DFT results

amorphous InGaZnO4, O atom (bonded to 1 In, 1 Ga and 2 Zn; 2.42 Å from the defect) at an O vacancy holding one H (charge -1; as H on metal; the missing O was bonded to 2 In and 1 Zn; nearest metals In at 2.0 Å, In at 2.1 Å, Zn at 2.4 Å, Ga at 2.8 Å and Ga at 2.9 Å) | LAK on r2SCAN geometries (remark: such values missed their lab check; a learned potential made the glass; metals trap two of the electrons, and in HSE06 such forms are almost never as stable as charge +1) | ¹⁷O quadrupolar coupling constant C_Q: 2.64 MHz